First-principles data

YGe2 (I41/amd), -1% biaxial strain in the (001) plane by SCAN+rVV10 => density of states within about 0.2 eV of the Fermi level 0.340 states/eV per atom
Zr3GeO8 (No. 121) by WC => mean electron mass 1.28 m_e
C23H12F3NO6S4 (No. 2) by HSE06+D3(BJ) => theoretical band gap 1.8 eV
h-W2N3 by r2SCAN+D3(BJ)-ATM => volume 11 Å³/atom
LaCsOTe (No. 160) by GGA-PBEsol => mean electron mass 0.59 m_e
InNi4U (No. 216), +1% strain applied along the [110] axis by GGA-PBEsol => net moment 0.0 μB/atom
ZnHg2Te3 (No. 164) by rVV10 (remark: doubtful: it includes the strain energy of another functional's geometry) => energy of formation 0.0 eV/atom
FeO (No. 194), parallel spin configuration by HSE12 (remark: doubtful: the run may have ended in a false, metastable or unconverged electronic or spin state) => net moment 2.0 μB/atom